Calculated properties

r²SCAN+D3(BJ) gives a 2D form of monoclinic Nb1 S3 Se1 W1 (#11) (thickness of 2 layers) a cleavage energy of 0.48 J/m2.
HISS gives monoclinic Fr3 Lu2 S6 Y1 (#12) a longitudinal wave velocity of the polycrystalline aggregate of 3.733 km/s, a polycrystalline shear wave velocity of 2.168 km/s and an elastic-constant Debye temperature T_D of 233.6 K.